{"compound": "MgLa2Pt2Al3", "space_group": "Cm", "method": "DFT (PBEsol)", "computed energy gap [eV]": 0.00}
{"compound": "SnNi2Te2", "space_group": "P63/mmc, no. 194", "system": "nanosheet, 2 ML", "method": "r2SCAN+D3(BJ)", "average DOS within approximately ±0.2 eV of the Fermi level [states/eV per atom]": 0.586}
{"compound": "In2Al2N3P", "space_group": "Pm", "system": "C substituting for N (site 1 of 3), 1 in 12", "method": "r2SCAN+SOC", "average DOS within approximately ±0.4 eV of the Fermi level [states/eV per atom]": 0.123}
{"compound": "Ba2CdSb2", "space_group": "Cmc21", "system": "(100) surface, 9.7 Å film", "method": "HSE06 hybrid DFT", "mean NN distance [angstrom]": 3.068, "geometric slab thickness excluding atomic radii [angstrom]": 7.861, "closest atom–atom distance [angstrom]": 2.814}
{"compound": "BiGa2In6(110)", "space_group": "C2/m, no. 12", "system": "8.5 Å thick layer", "method": "HISS+SOC", "work function φ [eV]": 3.83}
{"compound": "HfMgAs2", "space_group": "R3m, no. 160", "system": "Bi at the As position (Bi_As) (site 1 of 2), 1/32 substitution", "method": "r2SCAN meta-GGA", "average DOS within approximately ±0.4 eV of the Fermi level [states/eV per atom]": 0.207}
{"compound": "Al2Zn3Cu4(10-10)", "space_group": "P-3m1, no. 164", "system": "10.8 Å thick layer", "method": "r2SCAN meta-GGA", "surface formation energy [J m⁻²]": 1.36}
{"compound": "PdRhAs", "system": "(10-10) slab, with a thickness of about 11 Å, orientation given in the ordered crystal's own axes", "method": "DFT (PBEsol)", "work function φ [eV]": 4.78}